First-principles data

With harmonic transition-state theory on optB88-vdW//rev-vdW-DF2, we obtain for the reaction MoH2Cp2* → MoH2(cyclo[CCHCHCHCH])(Cp)* + H* on Si-terminated tetragonal MoSi2(112) precovered with 7.3 H per nm² (1.65 nm² cell) (remark: the same calculation in rev-vdW-DF2 missed its lab check on clean surfaces' barriers; the surface itself rearranges; may be too fast, as any rise to the separated fragments isn't counted) a log10(k1/s⁻¹), forward step, T = 200 °C of -0.3, a log10(k1/s⁻¹), forward step, T = 300 °C of 1.8 and a log10(k1/s⁻¹), forward step, T = 400 °C of 3.3.

Calculations on Ir_i in zirconium diboride (space group P6/mmm) with RPBE on r2SCAN geometries (remark: not checked against measurements; may not be converged with the cell's size; it pushes an atom of B off its site) yield a heat of solution of Ir from bulk iridium of 7.45 eV.

Calculations on a C atom (bonded to 3 H and C) of intact adsorbed EtOH on hydroxylated α-Al2O3(0001) (5.1 terminal OH/nm², 5.1 bridging OH/nm²) (at a coverage of 0.73/nm²) with HSE06 ΔSCF on r2SCAN+rVV10 geometries (remark: not checked against measurements; a bond of the surface opens) yield a core-level C 1s binding-energy shift relative to C bonded to 3 H and C in gaseous EtOH of 0.67 eV.

Calculations on cation-codoped polar orthorhombic ZrO2 containing Mg (6.25% of cation sites) and Ta (12.5% of cation sites) (zero stress, single Zr26Ta4Mg2O64 SQS, single domain, axis 1 ∥ long axis, axis 3 ∥ P (fluorite reference)) with r2SCAN meta-GGA (remark: not checked against measurements) yield an elastic stiffness C11 of 306 GPa, an elastic stiffness C22 of 372 GPa, an elastic stiffness C33 of 369 GPa, an elastic stiffness C23 of 118 GPa, an elastic stiffness C13 of 81 GPa and an elastic stiffness C12 of 115 GPa.

Calculations on Co_Hf in hafnium silicate (space group I41/amd) (net spin moment: 4 μB for charge -1, 3 μB for charge -2) with HSE06 hybrid DFT (remark: such energies were too low in their lab check) yield an Eem^vert (e⁻ capture, initial q = -1) of 3.73 eV, a Franck-Condon photoionization energy for electron release from charge -2 of 5.68 eV, a vertical emission energy for recombination of a valence band hole with the defect in charge state -2 of 1.56 eV and an E_abs for hole photoemission to the valence band from q = -1 (vertical) of 3.52 eV.

Calculations on Si_Zn in MgZn3Se4 (space group P-43m) (ordered alloy, under the most favorable growth conditions for the defect, Δμ_Si = 0 eV and Δμ_Zn = -0.85 eV relative to the elemental phases) with r2SCAN with HSE06 band edges (remark: not checked against measurements) yield a formation energy at the VBM for charge state +2 of -1.42 eV, a formation energy at the VBM for charge state 0 of 2.19 eV, a formation energy at the VBM for charge state -1 of 5.13 eV and a formation energy at the VBM for charge state -2 of 8.09 eV.

Calculations on the etch step (*Si)Si(OH)3 + H2O(g) → *SiH + Si(OH)4(g) (H2O breaking the last Si-Si back bond; once the site has reacted with 2 H2O) on Si0.5Ge0.5(100)-(2×1), with one H on each dimer atom (at the Si that starts bonded to O at 1.63, O at 1.64, O at 1.64 and Si at 2.35 Å, whose 2.35 Å bond breaks, 1.22 nm² cell) with HSE06-D3(BJ)//r2SCAN+rVV10 (remark: its k-points omit Γ, so the gap may be too wide; one random arrangement of the alloy) yield a calculated pre-reaction bandgap of the thin slab with surface states of 2.20 eV, an energy of the highest occupied state of the initial slab, referenced to vacuum of -5.37 eV, a vacuum-aligned LUMO level of the starting slab of -3.17 eV and a calculated thin-slab band gap including surface states at the transition state of 1.95 eV.

With r2SCAN-D4//ωB97X-D3(BJ), we obtain for the entrance-channel complex of the gas-phase Ta(CH3)3Cl2 + Zn(C2H5)2 → Ta(C2H5)(CH3)2Cl2 + Zn(C2H5)(CH3) exchange reaction (singlet state) (remark: not checked against measurements) a H_rel (298 K, separated reactants as zero) of -12.5 kJ mol⁻¹.

With r2SCAN meta-GGA, we obtain for Zn_Al in GaAl3P4 (space group P-43m) (alloy with ordered site occupancies) a net atomic charge of Zn from Bader analysis, defect charge state -1 of 0.66 e.

With DFT (PBEsol), we obtain for an isolated Al adatom on Ir(111) under 1.5% biaxial tensile strain (remark: not checked against measurements) an adatom migration barrier for hopping in the most favorable direction of 0.288 eV.

Calculations on a 4-atom Pt cluster on the bare TiC(100) surface (putative global minimum, unreacted with the surface) with DFT (PBEsol) (remark: the same calculation in r2SCAN+rVV10 missed its lab check) yield an average adatom–adatom binding energy per atom of the cluster, isolated-adatom reference (positive = attractive) of 0.57 eV, a detachment energy of one atom to an isolated adatom of 0.73 eV, an E_f/atom, referenced to the bulk metal of 0.70 eV and an E_2 + E_2 − EN (adsorbed clusters, N the total number of atoms) of 1.00 eV.

With harmonic transition-state theory on r2SCAN+rVV10//rev-vdW-DF2, we obtain for the reaction Ti(N(CH3)2)2Cl2* → Ti(N(CH3)2)2Cl* + Cl* on Si-terminated C54-TiSi2(111) precovered with 13.9 H per nm² (cell cross-section 1.36 nm^2) (remark: the same calculation in rev-vdW-DF2 missed its lab check on clean surfaces' barriers; the surface itself rearranges; may include a further rebuilding of the surface; may be too fast, as any rise to the separated fragments isn't counted) a log10(k1/s⁻¹), forward step, T = 200 °C of 0.4, a log10(k1/s⁻¹), forward step, T = 300 °C of 2.4 and a log10(k1/s⁻¹), forward step, T = 400 °C of 3.8.

Calculations on an In atom (neighbours O at 2.05, 2.11, 2.16 and 2.19 Å; H at 1.88 Å; nearest metal In at 3.25 Å; 1.88 Å from the defect) at interstitial H (charge -1; as H on metal; nearest metals In at 1.9 Å, In at 2.7 Å, In at 2.9 Å, In at 3.1 Å and In at 3.2 Å) in In2O3 with an amorphous structure with HSE06 ΔSCF on r2SCAN geometries (remark: not checked against measurements; a learned potential made the glass; usually not the lowest form at this charge; without the cell's charged background, about 0.2 eV higher per unit of positive charge) yield an indium 3d core-level binding energy minus its mean value in the film without defects of -0.48 eV.

Calculations on the gas-phase dissociative electron attachment e⁻ + AlMe2(Me-amd) → AlMe2 + Me-amd⁻ (Me-amd: N,N'-dimethylacetamidinato) with CCSD(T)//ωB97X-D3(BJ) (remark: not checked against measurements) yield a thermodynamic threshold (T = 0 K) of 3.45 eV.

Calculations on Cl on O's site next to Zn on Ga's site in β-Ga2O3 (space group C2/m) (charge +1, spin 1/2, on the Ga site with 4 O at a mean 1.84 Å and the O site with 3 Ga at a mean 1.91 Å, about C1 symmetry, nucleus: Ga with 4 O at 1.81 to 1.89 Å, 3.26 Å from the atom with the most spin) with PBEsol on HSE06 geometries yield a Voronoi atomic spin population ρ of -0.001 electrons.

With ωB97M-V/SMD//B3LYP-D4, we obtain for the aqueous cleavage of the Si-C bond of SiF3-CH2SiH3 (a cluster model of SiC or SiCO) by water (helped by NH3) (associative attack at 1 molar etchant, with 3 more water molecules included explicitly) (remark: this method missed its lab check) a gas-phase electronic energy term in the Gibbs free energy barrier ΔG‡ at 25 °C of 219.3 kJ mol⁻¹, an implicit solvation term in ΔG‡ (25 °C) of -71.6 kJ mol⁻¹, a ZPE correction to the activation free energy at 25 °C of -14.0 kJ mol⁻¹, a ΔH_therm contribution to ΔG‡(25 °C) of -2.0 kJ mol⁻¹ and a -TΔS term in the Gibbs free energy barrier at 25 °C of 3.4 kJ mol⁻¹.

Calculations on the reaction S-S + H2O → S-OH + H-S of one molecule with one S-S bond in amorphous-phase GeS2 (at one 2.05 Å bond picked as typical, with the attacked S bonded to 1 S and 1 Ge, and the leaving S to 1 S and 1 Ge at an angle of 101° to the bond, in the product) with r2SCAN+rVV10 (remark: a learned potential made the glass) yield a distance between the attacked and leaving S atoms of 3.03 Å, a S–O_mol distance at the attacked S of 1.66 Å, a distance of the transferred hydrogen atom from the molecule's oxygen atom of 4.86 Å and a r(leaving S···transferred H) of 1.36 Å.

With HSE06//r2SCAN+rVV10, we obtain for the reaction HCl(g) → HCl(surface, split or whole) on initially bare Si(111)-(2×2) adatom–rest-atom surface after adsorption of 7.8 HCl per nm² (1.53 nm^2 surface supercell) (remark: r2SCAN+rVV10 missed its lab check on metals; a rebuilt layer, which a real surface needn't reach) a mean energy change of the reaction on going from zero to this coverage of -1.66 eV and an average reaction energy from 5.9 per nm² to this coverage of -0.17 eV.

With r2SCAN+rVV10 with HSE06 band edges, we obtain for Pd_In in zinc-blende indium antimonide (space group F-43m) (remark: a further charge may be stable; this method missed its lab check) an only thermodynamically stable charge state of 0.00 e.

Calculations on layered hexagonal (held flat) AlN with Mg on 6.25% of the cation sites and W on 2.08% of the cation sites (stress-free, one quasi-random Al44Mg3WN48 cell) with HSE06 on r2SCAN+rVV10 geometries (remark: not checked against measurements) yield a valence-band maximum relative to that of the wurtzite phase, aligned at the anions of 0.93 eV and a lowest unoccupied level relative to that of the wurtzite phase, aligned at the anions of 0.03 eV.

Calculations on the aqueous cleavage of the Ge-O bond of Ge(OH)-OGeOH (a cluster model of GeO) by HF with H3O⁺ (3 further explicit waters, etchant at 1 mol/L, its parts already together, an alternative to the lowest path found, associative path) with LC-ωPBE-D3(BJ)/SMD//B3LYP-D4 (remark: this method missed its lab check; rough, as a constrained structure stands in for a saddle) yield an activation free energy at 25 °C (largest rise from the reactants or any earlier minimum) of 26.5 kJ mol⁻¹.

With r2SCAN+rVV10//rev-vdW-DF2, we obtain for solid Fe(C14H8F6) (C14H8F6 has SMILES FC1(F)C(F)(F)C(F)([c-]2cccc2)C1(F)[c-]1cccc1) (molecular solid, space group: P21/c, formula units per primitive cell: 4) (remark: the same calculation in rev-vdW-DF2 missed its lab check on differences between like compounds) an E_sub (no ZPE or thermal corrections) of 117.9 kJ mol⁻¹ and an enthalpy change on sublimation at 298 K of 112.9 kJ mol⁻¹.

With HSE06 hybrid DFT, we obtain for Cd_Sn in rutile tin dioxide (space group P42/mnm) (charge -1, spin 1/2, about C2h symmetry, nucleus: Sn with 6 O at 2.01 to 2.08 Å, 3.63 Å from the atom with the most spin, mean of 4 alike) (remark: the isotropic part lacks core polarization) a smallest-magnitude principal value of the ¹¹⁹Sn hyperfine tensor of 69.8 MHz, an intermediate-magnitude principal value of the ¹¹⁹Sn hyperfine tensor of 74.0 MHz and an A(¹¹⁹Sn) principal value (largest in magnitude) of 74.6 MHz.

Calculations on ZrCl4 adsorbate on 4H-SiC(000-1) with a complete C–H termination layer (molecular adsorption, coverage 1.02 nm⁻²) with rev-vdW-DF2//r2SCAN+rVV10 (remark: not checked against measurements) yield an adsorption energy E_ads (negative = exothermic) of -0.37 eV.

Calculations on the reaction Al(N(CH3)2)* → Al* + N(CH3)2* on Al/Ru-terminated RuAl(110) with optB88-vdW//rev-vdW-DF2 (remark: this method puts whole depositions too far uphill) yield a ΔE_rxn (species adsorbed separately) of 0.40 eV.

Calculations on an unsaturated bond on a Si atom bonded to three other Si atoms, close to the interface of HfSiO4 on Si(001) (0.5 Å into the Si from interface 2, the lower (001) face of Si against HfSiO4, total charge +1, reaction: Si-H → bare Si + H in a nearby bond) with r2SCAN meta-GGA (remark: one path at one site in one model; the same calculation in HSE06 missed its lab check) yield an ETS relative to neutral passivated site + hole at Si VBM of 2.38 eV and a product-state energy relative to the isolated neutral passivated site and a hole at the top of the Si valence band of 1.88 eV.

Calculations on orthorhombic Pca2_1 HfO2 with La and Y on 3.12% and 3.12% of the cation sites and compensating V_O on 1.56% of the O sites (zero stress, single Hf30LaYO63 SQS, single domain, axis 1 ∥ long axis, axis 3 ∥ P (fluorite reference)) with r2SCAN meta-GGA (remark: not checked against measurements) yield a 33 component of the piezoelectric stress tensor e of -1.35 C m⁻², a 31 component of the piezoelectric stress tensor e of -1.69 C m⁻², a 32 component of the piezoelectric stress tensor e of -1.57 C m⁻², a 15 component of the piezoelectric stress tensor e of -0.28 C m⁻² and a 24 component of the piezoelectric stress tensor e of 0.56 C m⁻².

With transition-state theory on RPBE with PBEsol's prefactor, we obtain for an individual Mg adatom at the Pt(111) B-step with triangular microfacets (remark: the same calculation in r2SCAN+rVV10 missed its lab check on barriers; the program warned about an electronic state; the prefactor is assumed, and may be tenfold off) an exchange-mediated step-descent rate per path, 25 °C of 13 s⁻¹, an exchange-mediated step-descent rate per path, 100 °C of 2600 s⁻¹, an exchange-mediated step-descent rate per path, 250 °C of 1.1e+06 s⁻¹ and an exchange-mediated step-descent rate per path, 400 °C of 2.9e+07 s⁻¹.

With optB88-vdW//rev-vdW-DF2, we obtain for the reaction Ni(tmeda)Cl2* + O* → Ni(CH3N(CH3)CH2CHN(CH3)CH3)Cl2* + OH* on Ni(111) (tmeda: tetramethylethylenediamine) (remark: the same calculation in rev-vdW-DF2 missed its lab check; the barrier may be far too high, as the path may not begin at the reactant's lowest pose; only an estimate, as no saddle converged) a transition-state energy relative to the separately adsorbed reactants of 1.96 eV.

With r2SCAN on r2SCAN+rVV10 geometries, we obtain for intact adsorbed MoF6 on (0001)-oriented wurtzite-phase ZnO, surface-hydroxylated to 5.6 bridging OH groups/nm² (at a coverage of 0.92/nm²) (remark: the slab has an unscreened polarization field; partly dissociated, with a bond stretched by over 18%; a bond of the surface opens) a vacuum level (VL) shift due to the adsorbate, referenced to the adsorbate-free surface of 2.56 eV.

With r2SCAN meta-GGA, we obtain for carbon trapped by the iridium vacancy in iridium oxide (space group P42/mnm) (nearest neighbors of C: 3 O) (remark: rough, from a coarse k-mesh) an Ω_rel of -1.6 Å³.

With rev-vdW-DF2 on r2SCAN+rVV10 geometries, we obtain for the reaction Si-O + H2 → Si-H + H-O of one molecule with one Si-O bond in amorphous SiOₓ with x = 1.5 (modelled as Si44O66) (at one 1.63 Å bond picked as typical, with the attacked Si bonded to 3 O and 1 Si, and the leaving O to 2 Si at an angle of 146° to the bond) (remark: the same calculation in r2SCAN+rVV10 missed its lab check on reaction energies; the glass is a bond-switching model) a ΔEr with respect to the isolated gas molecule and the empty glass host (exothermic if < 0) of 1.61 eV.